According to detailed balance with unit sticking on r2SCAN+rVV10//rev-vdW-DF2, Al(acac)I2 adsorbed on Al/Sc-terminated Al3Sc(111) (acac: acetylacetonate) (remark: the same calculation in rev-vdW-DF2 missed its lab check on binding energies) has a desorption rate constant at 200 °C, log10(k/s⁻¹) of -4.7, a desorption rate constant at 300 °C, log10(k/s⁻¹) of -0.5 and a desorption rate constant at 400 °C, log10(k/s⁻¹) of 2.4.